Simulation summary

We ran r2SCAN+rVV10 on Nb1 Pb2 Se2 [R3m, #160] and found that its atomic volume is 25 Å³/atom.

We ran r²SCAN on Co4 Ni1 Pt1 [C2, #5] and found that its atomic volume is 12 Å³/atom.

We ran r²SCAN on B3 Li1 Na1 Si1 [R-3m, #166] and found that its atomic volume is 14 Å³/atom.

We ran r²SCAN on Fe1 N6 Ta2 Zn3 [P21, #4] and found that its atomic volume is 13 Å³/atom.